PBE gives a 2D form of ordered W0.5Mo0.5S2 an average in-plane Young's modulus of the sheet of 130.8 N/m. LDA gives a sheet of MoSe2 an average in-plane Young's modulus of the sheet of 118.4 N/m. SevenNet-l3i5 (machine-learned potential) predicts that a sheet of Si has an average in-plane Young's modulus of the sheet of 76.11 N/m. PBEsol predicts that a 2D form of ordered W0.5Mo0.5Se2 has an average in-plane Young's modulus of the sheet of 107.9 N/m. PBEsol gives a 2D form of Ge1 S4 Sb2 an average in-plane Young's modulus of the sheet of 96.79 N/m. PBE gives a 2D form of S1 Se1 W1 an average in-plane Young's modulus of the sheet of 84.14 N/m. PET-OMat-S+D3(BJ) (machine-learned potential) gives a sheet of Y2Te3 an average in-plane Young's modulus of the sheet of 54.90 N/m. PET-OMat-S (machine-learned potential) predicts that a 2D form of gallium sulfide (GaS) has an average in-plane Young's modulus of the sheet of 74.89 N/m. CHGNet 0.3.0 (machine-learned potential) gives a 2D form of bismuth telluride (Bi2Te3) an average in-plane Young's modulus of the sheet of 6.93 N/m. PBE gives a 2D form of gallium telluride (GaTe) an average in-plane Young's modulus of the sheet of 53.27 N/m. PBE gives a sheet of Sc2Se2Te an average in-plane Young's modulus of the sheet of 79.08 N/m. PBE predicts that a sheet of ZrSSe has an average in-plane Young's modulus of the sheet of 69.03 N/m.